Simulation summary

DFT (PBEsol) gives BaAlGeH in P3m1 a B_0 of 51 GPa.